DFT results

F-43m AlSb(110) on I41/amd ZrSiO4(100) was studied in r2SCAN+rVV10 with HSE06 band edges, where its valence offset (film less substrate) equals 4.63 eV and its conduction offset (film less substrate) equals -0.30 eV. YSi2 (001) [I4_1/amd]/MoS2 (0001) [P6_3/mmc] was studied in r2SCAN+rVV10, where its shortest distance across equals 2.86 Å and its interface dipole equals -0.11 eV. Within r2SCAN+rVV10 with HSE06 band edges, P-6m2 TaN(10-10) on R-3m Bi2Se3(0001) (remark: this method failed a lab check: a barrier's change between two metals on one substrate) is found to have a hole barrier of 0.40 eV. Within r2SCAN with HSE06 band edges, Cr on an O-terminated diamond (001) substrate (remark: this method failed its lab check) is found to have an electron barrier of 2.79 eV and a hole barrier of 2.51 eV. Within HSE06+SOC, the ZnSSe (68.75% Se)/Ge heterojunction, coherently strained to (110)-oriented Ge (remark: this method failed a lab check: barrier for electrons) is found to have an electron barrier from the first layer into the second of -0.016 eV. the ZrTe (10-10) [P-6m2]/PbZrO3 (001) [Pbam] interface was studied in r2SCAN+rVV10 with HSE06 band edges (remark: this method failed a lab check: a barrier's change between two metals on one substrate), where its electron barrier equals 2.30 eV and its hole barrier equals 1.24 eV. Within r2SCAN+rVV10, HfTe3 (001) [P2_1/m]/Lu2Si2O7 (010) [C2/m] (remark: this method failed a lab check: work of separation) is found to have a work of separation of 0.44 J/m². P4/nmm BaHfN2(001) on R-3m SrCN2(01-12) was studied in r2SCAN+rVV10, where its work of separation equals 0.71 J/m², its shortest distance across equals 2.74 Å and its interface dipole equals -0.94 eV. an a-B0.6Hf0.4O1.7/4H-SiC gate stack was studied in r2SCAN with hybrid band edges (remark: a learned potential made the glass), where its hole barrier equals 2.846 eV. the BiFeO3 (11-20) [R3c]/Si3Ge (112) [P-4m2] [diamond structure (110)] heterointerface was studied in r2SCAN+rVV10 with HSE06 band edges, where its valence offset (film less substrate) equals -2.37 eV and its conduction offset (film less substrate) equals 0.18 eV. Ga on an AlN (000-1) substrate was studied in r2SCAN with HSE06 band edges (remark: this method failed its lab check), where its electron barrier equals 2.53 eV and its hole barrier equals 3.07 eV. Within r2SCAN+rVV10, 2L-In2Te5 (remark: this method failed a lab check: work of separation) is found to have a work of separation of 0.286 J/m².